| Compound | Space group | System | Functional | Remark | Result |
|---|---|---|---|---|---|
| hydroxylated wurtzite ZnO(0001), with 5.6 bridging OH per nm², after adsorbing 0.9 HF per nm² | - | removal of one surface atom as H2O(g), 1.08 nm² cell | r2SCAN+rVV10 | not checked against measurements; a rebuilt layer, which a real surface needn't reach; an upper bound; the polar slab has an unscreened field | removal energy (at the easiest site found, with any ligands taken from the surface) 1.34 eV |
| Si(111):H with one H per top Si | - | etch step (*Si)SiHF2 → *SiF + SiHF(g) (SiHF leaving), A = 1.15 nm² per surface cell | ωB97M-V//r2SCAN+rVV10 | r2SCAN+rVV10 missed its lab check on barriers; the products lie above the transition state; the saddle covers only part of the step; the saddle may be that of another motion | activation barrier 2.24 eV; overall barrier (largest rise from any state to a later one, desorption included) 2.62 eV |
| amorphous TiO2 surface with an OH density of 4.1 nm⁻² | - | reaction Ru(PhEt)(Et-chd) → Ru(PhEt)* + Et-chd (Ru(PhEt)(Et-chd) = (1-ethyl-1,4-cyclohexadiene)(ethylbenzene)ruthenium), 1.46 nm² periodic slab, gas held at 10 Pa | transition-state theory on rev-vdW-DF2//r2SCAN+rVV10 | this method missed its lab check on sticking probabilities; a higher saddle may lie on the way; a lower path may exist; an upper limit; its electronic state is in doubt; may be too low, as electrons probably enter the slab's coarsely sampled conduction band; one patch of a glass that a learned potential made | log10 of the reaction probability per collision (250 °C) -9.9 |
| reaction Ru(C6H6)(tmm)(g) + 4 (CH3)2NNH2(g) → Ru(s) + C6H6(g) + 4 CH3NCH2(g) + 4 HCN(g) + 7 H2(g) | - | tmm: trimethylenemethane | RPBE//rev-vdW-DF2 | this method missed its lab check, putting depositions too far uphill | electronic reaction energy 4.03 eV; reaction free energy with each gas at 1 bar (200 °C) -5.56 eV; reaction free energy with each gas at 1 bar (300 °C) -7.14 eV; reaction free energy with each gas at 1 bar (400 °C) -8.75 eV |
| sinoite (disilicon dinitride oxide) | - | H_i–H_i, charge +1, spin 1/2, about C1 symmetry, nucleus: H with 1 N at 1.06 Å, part of the defect, 1.52 Å from the atom with the most spin | HSE06 | this charge is never the stable one | isotropic ¹H hyperfine coupling a -28.7 MHz; axial ¹H hyperfine coupling b (A∥ = a + 2b) 27.6 MHz; net spin on the atom (in its Voronoi cell) 0.052 electrons; net s spin on the atom (in its PAW sphere) -0.006 electrons; net p spin on the atom (in its PAW sphere) 0.010 electrons |
| CH2 adsorbed on Ir(211) | - | - | r2SCAN+rVV10//rev-vdW-DF2 | the same calculation in rev-vdW-DF2 missed its lab check | formation energy (against CH4(g) and H2(g)) 0.05 eV |
| isolated neutral Li–Tl diatomic system | - | lowest unrestricted SCF solution located | scalar-relativistic CCSD(T) | unlike r2SCAN's | net number of unpaired spins (2.4 Å apart) 0.00 |
| zinc-blende aluminum monophosphide | No. 216 | B_i defect | HSE06 | a lower state may be missing; a charge may not be stable; this method missed its lab check on levels | zero phonon line (electron capture at charge +2) 1.67 eV; relaxation energy (electron capture at charge +2) 0.64 eV; emission peak if radiative (electron capture at charge +2) 1.02 eV; emission width at 300 K (electron capture at charge +2) 0.44 eV |
| gaseous GaH2(OMe) | - | name: dihydrido(methoxo)gallium | ωB97M-V without VV10//ωB97X-D3(BJ) | not checked against measurements | mean static electronic polarizability 7.07 Å³ |
| thermal ALD of RhSi on Si-terminated MnP-type RhSi(011) (axes b < a < c) from [RhCl(CO)2]2, then SiH4 | - | doses: 10 Pa for 2 s then 100 Pa for 10 s, with 5 s purges | a mean-field microkinetic model on optB88-vdW//rev-vdW-DF2 (worse than guessing on published processes) | this model missed its lab check; growth from the precursor alone may be false; the model has no sink for the precursor's carbon, so any that stays limits growth; no sign that the precursor is stable; some by-products' volatility is assumed; saturation is unsure, as dense layers rebuild the surface; a dose's limit may be the assumed depth at some temperatures | highest temperature of the ALD window (scanned from 50 to 400 °C) 350 °C |
| host O atom near the interface of a-HfO2 on a-InGaZnO4 | - | 0.8 Å into the amorphous HfO2 from interface 1, total charge +1, reaction: O-H → H on another O, sought towards the channel's middle | HISS | one path at one site in one model; may include a change elsewhere in the stack; not checked against measurements | forward barrier 0.30 eV |
| gaseous LaH2(NH2) | - | name: amidodihydridolanthanum | binary-encounter-Bethe (BEB) theory on Hartree-Fock orbitals with an ωB97M-V threshold | not checked against measurements; Hartree-Fock's electronic state may differ from DFT's | peak total electron-impact ionization cross section 9.78 Å²; electron energy at the peak of the ionization cross section 62 eV |
| abstraction reaction SiH(CH3)3 + OH → SiH(CH2)(CH3)2 + H2O in the gas phase | - | - | ωB97X-D3(BJ) | - | O-H distance (new bond in the second product) 0.96 Å; O-H Mayer bond order (new bond in the second product) 1.00; Hirshfeld charge on the O in the second product -0.33 e |
| FE Hf0.5Zr0.5O2(001) (Pca2_1) between Si-terminated WSi2(001) plates with no voltage across them | - | 8 cation planes thick, ordered alloy, tetragonal WSi2 strained to fit the film, abrupt single-domain model, polarization counted from cubic fluorite, at the interface that the polarization points away from | r2SCAN+rVV10 | not checked against measurements | areal density of contacts from the film's Hf to the electrode's Si 3.8 per nm²; shortest length of contacts from the film's Hf to the electrode's Si 2.77 Å; mean length of contacts from the film's Hf to the electrode's Si 3.07 Å; areal density of contacts from the film's Zr to the electrode's Si 7.6 per nm²; shortest length of contacts from the film's Zr to the electrode's Si 2.85 Å; mean length of contacts from the film's Zr to the electrode's Si 3.23 Å |
| gas-phase reaction MoCpMe(CO)3 + NH3 → MoMe(NH2)(CO)3 + CpH | - | - | r2SCAN-D4//PBE0-D3(BJ) | not checked against measurements; the barrier from the reactants' complex may be much higher | activation enthalpy at 298 K (one step, from separated reactants) 186.8 kJ/mol |
| an isolated pair of neutral H and Pb atoms | - | lowest electronic state found, head-on collision, by centre-of-mass energy | scalar-relativistic ωB97M-V | not checked against measurements | distance of closest approach (at 300 eV) 0.3871 Å; distance of closest approach (at 1000 eV) 0.2305 Å; distance of closest approach (at 3000 eV) 0.1341 Å |
| pseudomorphic Al0.25Ga0.75N layer on a GaN(0001) substrate | - | Ga atom (bonded to 1 H at 1.83 Å and 4 N at 1.99 to 2.02 Å; bonded to the added H; 1.6 Å into the Al0.25Ga0.75N from the interface at the Ga face (0001) of GaN) at interstitial H (charge -1; 2.3 Å into the Al0.25Ga0.75N from the interface at the Ga face (0001) of GaN) in a stack | HSE06 ΔSCF | atoms' shifts narrowly missed their lab check; one small model of the interface; the alloy is an ordered stand-in; includes this model's interface dipole | core-level Ga 2p binding-energy shift (relative to the mean line inside the GaN without the defect) -0.60 eV |
| amorphous In-Ga oxide (In:Ga = 1:1) | - | Ga atom (neighbours O at 1.90, 1.92, 1.94 and 1.97 Å; H at 1.68 Å; nearest metal Ga at 3.11 Å; 1.68 Å from the defect) at an O vacancy holding two H (charge 0; as two H on metals; the missing O was bonded to 1 In and 2 Ga; nearest metals Ga at 1.8 Å, In at 2.1 Å, Ga at 2.9 Å, Ga at 3.0 Å and Ga at 3.3 Å) | r²SCAN | such values missed their lab check; a learned potential made the glass; includes a lasting rearrangement of the glass | quadrupole coupling C_Q of ⁷¹Ga 23.4 MHz; field-gradient asymmetry η 0.58 |
| [Au(NH3)(H2O)3]3+ cation in aqueous media | - | square planar, S = 0 | B3LYP-D4/C-PCM with no outer waters | - | bond length from Au to ammonia 2.009 Å; shortest bond length from Au to water 2.012 Å; longest bond length from Au to water 2.045 Å |
| beta-Si3N4 | P63/m | Sb on N's site, on the N site with 3 Si neighbours at a mean 1.74 Å, net spin 0 μB at charge -2 and 1 μB at charge -3 | HISS | it has rearranged away from the named sites; one charge is never the lowest (negative U); such barriers missed their lab check, and real ones can be far lower | classical capture barrier from the configuration-coordinate curves (electron capture at charge -2) 0.06 eV; Marcus capture barrier (electron capture at charge -2) 0.06 eV |
| MgO (magnesium monoxide) | No. 225 | Ge_Mg defect, charge 0, atom: Ge with 6 O at 2.23 to 2.24 Å, part of the defect | HSE06 ΔSCF on r2SCAN geometries | such values missed their lab check | core-level Ge 2p binding-energy shift (relative to Ge on Mg's site at charge +2) -2.45 eV |
| electron-induced dipolar dissociation (DD) of an isolated Zr(NH2) molecule into Zr⁺ and [NH2]⁻ | - | - | B2GP-PLYP-D3(BJ)//ωB97X-D3(BJ) | not checked against measurements; a ground state's spin is unsure; spin-contaminated; an atom's spin-orbit lowering may be too small | thermochemical threshold energy at 0 K 9.80 eV |
| amorphous SiO2 surface with an OH density of 4.1 nm⁻² | - | HfCl4 adsorbed on a full inhibitor layer of butanoic acid (bound by nPrCOOH + OH* → C4H7O2* + H2O; 3.4 per nm²), less one molecule per cell,, slab cell with a surface area of 1.45 nm² | ωB97M-V//r2SCAN+rVV10 | not checked against measurements; one patch of a glass that a learned potential made; the slab has a lower form | molecular adsorption energy (negative if bound) -1.98 eV |
| clean Cu(111) vs. amorphous TiO2 with 4.1 OH/nm² | - | initial uptake of HfCl4 after the inhibitor 3-hexyne (100 Pa; a full layer wherever it stays), partial pressure of the precursor: 10 Pa | transition-state theory on rev-vdW-DF2//r2SCAN+rVV10 (no better than guessing on published processes) | this method missed its lab check on sticking probabilities; first steps on ideal surfaces, not a film's selectivity; one patch of a glass that a learned potential made; the limits are for a further step that takes 1 s or no time; this approach missed its lab check on selectivity; uptake on Cu(111) is rough; uptake on TiO2 is rough | lower limit of log10 of the uptake rate on Cu(111) over that on TiO2 (150 °C) -8.8; lower limit of log10 of the uptake rate on Cu(111) over that on TiO2 (250 °C) -13.7; lower limit of log10 of the uptake rate on Cu(111) over that on TiO2 (350 °C) -11.1; upper limit of log10 of the uptake rate on Cu(111) over that on TiO2 (150 °C) 0.0; upper limit of log10 of the uptake rate on Cu(111) over that on TiO2 (250 °C) -2.5; upper limit of log10 of the uptake rate on Cu(111) over that on TiO2 (350 °C) -0.1 |
| TiSi2 | Fddd | Sn on Ti's site | r²SCAN | not checked against measurements | solution energy (against bulk Sn and bulk Ti) 4.85 eV |
| Al(C2H5)(acac) adsorbed on Al/Co-terminated CoAl(110) | - | acac: acetylacetonate | rev-vdW-DF2 | the program warned about an electronic state | net Bader charge on the adsorbate -0.76 e; work function change on adsorption (one adsorbate per 1.6 nm²) -0.44 eV; highest harmonic wavenumber of the adsorbate 3025 cm-1 |
| amorphous phase of As2Se3 | - | reaction As-Se + H2O → As-OH + H-Se of one molecule with one As-Se bond, for one representative 2.5 Å As–Se bond, attacked As coordinated by 3 Se, leaving Se by 2 As, As–Se–As angle 88° | r2SCAN on r2SCAN+rVV10 geometries | barely checked against measurements; a learned potential made the glass; probably about 0.2 eV too low, to judge by coupled cluster on molecules; the attacked bond doesn't fully break | transition-state energy (relative to the free gas and the empty glass) 1.45 eV; activation barrier (from the molecule's lowest state beside the bond) 1.22 eV |
| iPrOH adsorbed on fluorinated monoclinic HfO2(-111), with 18.3 F per nm² | - | molecular adsorption, coverage 0.76 nm⁻² | r2SCAN+rVV10 | the surface is metastable, as it has a lower form; a bond of the surface opens | shortest bond from adsorbate O to surface Hf 2.21 Å; shortest hydrogen bond (O-H···F, from the adsorbate's H to the acceptor) 1.62 Å; largest change in C-O bond length on adsorption 0.053 Å; largest change in O-H bond length on adsorption 0.020 Å; largest change in C-H bond length on adsorption -0.013 Å |
| P on Se's site in free-standing monolayer 1T-HfSe2 | - | - | rev-vdW-DF2 | depends on the cell's size; one charge is never the lowest in HSE06 (negative U); such values missed their lab check | transition level above valence band (+1/0) -0.62 eV; transition level below conduction band (+1/0) 1.19 eV; transition level relative to the vacuum level (+1/0) -6.31 eV |
| reaction SiN(CH3)2* → N(CH3)2* + Si* on Si-terminated tetragonal WSi2(112) | - | - | r2SCAN+rVV10//rev-vdW-DF2 | the same calculation in rev-vdW-DF2 missed its lab check; no saddle, as the path falls straight to the products; the top lies below the separated reactants or products | energy of the proposed path's top above the adsorbed reactant -0.13 eV |
| IrAl | Pm-3m | Ru on Ir's site at the antiphase boundary on (110), with a shift of 1/2[1-11], after sliding sideways from the ideal structure | PBEsol on r2SCAN geometries | not checked against measurements | segregation energy (on the site nearest the fault plane, negative if bound) 0.754 eV; segregation energy (on the lowest site near the fault, negative if bound) 0.227 eV |
| clean (111) facet of Cu | - | dicarbonyl(methylcyclopentadienyl)(nitrosyl)molybdenum adsorbed, slab cell with a surface area of 0.88 nm² | r2SCAN+rVV10 | - | change in the cell's dipole moment on adsorption (positive if its positive end points outward) 0.60 e Å; change in work function on adsorption -1.22 eV; zero-point correction to the adsorption energy -0.04 eV; harmonic entropy of adsorption (250 °C, 1 bar) -199 J/(mol K) |